Calculated properties

Task: estimate the ωB97M-V/C-PCM//B3LYP-D4 result for the reaction of the HF2⁻ anion with Si(OSiH3)F2–OSiH3 (model compound for SiO2) that cleaves the Si–O linkage in water (3 further explicit waters, etchant at 1 mol/L, associative path) (remark: this method missed its lab check).
Answer: G_rel of the reactant complex (RC) at 25 °C, with the infinitely separated reactants set to zero 31.2 kJ/mol, Gibbs free energy at 25 °C of adduct intermediate Int1 referenced to the infinitely separated reactants 6.6 kJ/mol, free energy of the second transition state (Si-F bond formation with 3 hydrogen transfers) with respect to the isolated reactants at 25 °C 35.3 kJ/mol, ΔG(separated reactants → adduct Int2) at 25 °C -1.2 kJ/mol, Int3 adduct free energy vs. free reactants (25 °C) -0.9 kJ/mol and ΔG‡ for Si-O bond cleavage via TS3 measured from the separated reactants at 25 °C 10.1 kJ/mol

Q: What does ωB97M-V/C-PCM//B3LYP-D4 give for aqueous Ge-O scission with H2O2 as the etching species (no O-O cleavage, GeF3-OGe(OH)3 cluster for GeO2) (3 further explicit waters, etchant at 1 mol/L, associative path) (remark: this method missed its lab check)?
A: The G_rel of the reactant complex (RC) at 25 °C, with the infinitely separated reactants set to zero is 33.7 kJ/mol, the Gibbs free energy at 25 °C of adduct intermediate Int1 referenced to the infinitely separated reactants is -2.9 kJ/mol, the ΔG(separated reactants → adduct Int2) at 25 °C is 1.2 kJ/mol, the ΔG‡ for Ge-O bond formation via TS3 measured from the separated reactants at 25 °C is -4.7 kJ/mol, the Int3 adduct free energy vs. free reactants (25 °C) is -6.5 kJ/mol and the Gibbs free energy of the fourth intermediate (adduct) relative to the separated reactants at 25 °C is -36.7 kJ/mol.